DFT results

We ran DFT (PBEsol) on an Y5Pd4In(101) slab [P4/mmm] (6.9-Å-thick slab) and found that its work function Φ is 3.88 eV.
When a K3CrH6(110) slab [Fm-3m] (5.9-Å-thick slab) is calculated with HSE06 hybrid DFT, the highest spin moment of any atom is 2.389 Bohr magnetons.
When a silicon-on-arsenic substitution (SiAs) (site 1 of 2) in Al2PAs [C222] (1 in every 12 substituted) is calculated with r2SCAN meta-GGA, the cell length a is 5.606 Å, the b-axis lattice constant is 16.69 Å, the c-axis lattice parameter is 5.568 Å, the mean dopant–neighbour distance over the 4 closest atoms is 2.432 Å and the relative variation of the volume per atom is 0.161 %.
We ran TM on a sheet of HfMoSn3Se10 [Cm] (2 layers) and found that its work function Φ is 5.52 eV.
We ran r2SCAN+SOC on Pt2CuZn [P4/mmm] (remark: doubtful: the average over energy may be far from the value at the Fermi level itself, and can even change the other way) and found that its D(E) averaged from about 0.4 eV below to about 0.4 eV above EF is 0.513 states/eV per atom.
When a neutral iridium-on-aluminum antisite defect (IrAl) in LiNbIrAl [F-43m] (supercell size: 32 atoms, reference: pure elements) is calculated with DFT (PBEsol), the formation energy is 3.47 eV.
When the (010) surface of Hf3NbCN2 [Imm2] (9.0 Å film) is calculated with vdW-DF-cx (remark: doubtful: it includes the strain energy of another functional's geometry), the surface formation energy is 1.94 J/m2.
When a rhenium-on-tungsten substitution (ReW) in WAlO4 [C2/m] (1 in every 6 substituted) is calculated with r2SCAN meta-GGA (remark: doubtful: two programs disagree under PBEsol), the energy of substitution is 1.89 eV.
We ran r2SCAN meta-GGA on Cl substituting for N in w-BN [P63mc] (1 in 36) and found that its total spin magnetic moment of the cell is 1.919 Bohr magnetons and its highest spin moment of any atom is 0.160 Bohr magnetons.
We ran DFT (PBEsol) on Sc2BiS [R-3m] and found that its D(E) averaged from about 0.2 eV below to about 0.2 eV above EF is 0.614 states/eV per atom, its avg. Fermi velocity vF is 3.922 10⁵ m/s, its G_VRH is 39.09 GPa, its Hill-averaged Young's modulus is 101.5 GPa, its elastic stiffness coefficient c11 is 122.5 GPa and its elastic stiffness coefficient c12 is 48.45 GPa.
We ran r2SCAN meta-GGA on a neutral scandium monovacancy (VSc) in Sc2FePt [Fm-3m] (supercell size: 32 atoms, reference: pure elements) and found that its formation energy is 3.92 eV.
We ran DFT (PBEsol) on LiBaBiI5Cl [P1] and found that its G_VRH is 5.62 GPa, its Hill-averaged Young's modulus is 14.71 GPa, its maximum zone-centre phonon frequency ω_max of the modelled cell is 261.6 1/cm, its excess enthalpy over a mechanical mixture of P312 LiBaBiCl6 and P312 LiBaBiI6 is -1.46 meV atom⁻¹, its ν_VRH is 0.308 and its polycrystalline longitudinal sound velocity is 2.037 km/s.
We ran r2SCAN+D3(BJ)-ATM+SOC on a zirconium-on-titanium substitution (ZrTi) in Ti2MoSb [P4/mmm] (1 in every 16 substituted) and found that its D(E) averaged from about 0.4 eV below to about 0.4 eV above EF is 0.651 states/eV per atom.
When Ti2Pd2Ag [P4/mbm] is calculated with r2SCAN meta-GGA, the average volume per atom is 16.3 Å^3/atom.
When a neutral rhodium self-interstitial (Rh_i) in LaRhAl11 [P-1] (26-atom supercell) is calculated with DFT (PBEsol), the D(E) averaged from about 0.4 eV below to about 0.4 eV above EF is 0.393 states/eV per atom.
When Ti2WB2 [P4/mbm] is calculated with DFT (PBEsol), the average volume per atom is 11.3 Å^3/atom.